Simulation summary

r2SCAN+rVV10//rev-vdW-DF2 predicts that NH₂ on O-precovered Ru(0001) (7.9 O/nm²) (simulation cell of 1.02 nm² in the surface plane) (remark: the same calculation in rev-vdW-DF2 missed its lab check on clean surfaces) has a formation energy relative to NH₃(g) and H₂(g) of -0.51 eV and an adsorption energy difference from the bare surface (positive if weaker) of 0.30 eV.

r2SCAN+rVV10//rev-vdW-DF2 gives atomic Al adsorbed on Mo(110) (remark: the same calculation in rev-vdW-DF2 missed its lab check) a ΔE_form vs. Al(s) of -0.48 eV.